Simulation summary

[PBEsol ΔSCF on r2SCAN+rVV10 geometries] hydroxylated monoclinic ZrO2(-111), with 4.5 bridging OH per nm², surface Zr atom (bonded to 6 O, and to O of the adsorbate; 1.3 Å below the adsorbate-free surface's top heavy atom) beside the adsorbed product of the step O-Zr(C5H5)(NMe2)2* + H2O → O-Zr(C5H5)(NMe2)(OH)* + HNMe2 (earlier: ZrCp(NMe2)3 binds at O-H and loses NMe2 as HNMe2), coverage 0.75 per nm² (remark: its lab check passed, but had no case like this; its calibration, in a metal, may not carry over; the product may have lower forms; less sure for a transition metal in a compound): core-level Zr 3d5/2 binding energy (from the vacuum level of the adsorbate-free surface, calibrated to one measured line) = 186.05 eV